According to DFT (r2SCAN), TiTa2RhAl8 (space group Pmm2) has an atomic volume of 15 A^3/atom.

According to hybrid DFT (HSE06), chalcopyrite AgAlS2 (+1% biaxial strain parallel to (100)) has a unit-cell parameter c of 10.48 Å, a crystal density of 3.842 g/cm3, an average nearest-neighbor distance ⟨d_NN⟩ of 2.342 Å, a minimum distance from S to its nearest neighbors of 2.261 Å, a longest S bond length in the first coordination shell of 2.583 Å and a strain perpendicular to the (100) plane of -1.293 %. When unstrained AgAlS2 (chalcopyrite, I-42d) is measured, a = 5.72, c = 10.13 Å and the density is 3.94 g/cm³.

According to MACE-MPA-0 (machine-learned potential), Cu4Al (space group R-3m) (+3.6% shear strain between [0001] and [11-20]) has an E(ε) − E(0) of 2.267 meV per atom and a τ of 1.600 GPa.

At the DFT (PBEsol) level, V2Ir5Mn (space group Amm2, No. 38) shows a formation enthalpy of -0.5 eV atom⁻¹.

According to MACE-MPA-0 (machine-learned potential), Ga2Al2B3As7 (space group R3m, No. 160) (remark: without LO-TO splitting) has a highest phonon wavenumber at q = 0 (without LO–TO splitting) of 506 cm^-1.

According to DFT (PBEsol), Sr6Ga2O (space group Fm-3m, No. 225) has an atomic volume of 31 A^3/atom.

According to rev-vdW-DF2, SO2 (space group Aea2, No. 41) (at a pressure of 1 GPa) has an effective mass of electrons of 2.16 mₑ.

At the DFT (PBEsol) level, Sc6Bi2SbTe3 (space group C2/m, No. 12) (ε_biax = -4.5% in the (001) plane, all other strains zero) shows a calculated energy gap of 0.0 eV.

According to optB86b-vdW, ordered InP0.2As0.6Sb0.2 (space group Imm2, No. 44) (remark: doubtful: it includes the strain energy of another functional's geometry) has a formation enthalpy of -0.1 eV atom⁻¹.

According to DFT (PBEsol), IrMn (space group P4/mmm, No. 123) (+1.5% biaxial strain parallel to (001)) has a magnetization M of 0.0 μB per atom.

According to hybrid DFT (HSE06), CdBe4S2Se3 (space group I-4m2, No. 119) has a formation enthalpy of -0.9 eV atom⁻¹.

At the GFN1-xTB (tight binding) level, Sn4SiCGe4 (space group P1, No. 1) (-1% biaxial strain parallel to (001)) shows an atomic volume of 23 A^3/atom.